First-principles data

Crystal & Case & Theory & Remark & Infrared intensity per cell for polarization perpendicular to the surface [km/mol] \\
\hline
bare β-Ga2O3(010) & band of the skeletal bend at N bonded to two C and two Ga (mixed with the Ga-N stretch of N bonded to two C and two Ga; skeletal bend at Ga bonded to N and three O; one mode per cell) at the reacting site after the step SiMe3(NMe2) → SiMe3* + NMe2*, 1.4 nm² cell & DFT (PBEsol) & not checked against measurements; the product may have lower forms & 14 \\